Computed values

crystal; space group; method; net spin moment (with spin-orbit coupling) [μB per formula unit]
C₂Cr₃Ga₂Ta; P3m1; r2SCAN; 1.49